Computed values

an O vacancy near the interface of monoclinic ZrO2(001) on amorphous SiO2, 3.5 Å into the amorphous SiO2 from interface 2, at a site bonded to 2 Si by r²SCAN (remark: one site in one model; a metastable level in HSE06; the same calculation in HSE06 missed its lab check) → (+1/0) charge transition level above the VBM of monoclinic ZrO2 0.55 eV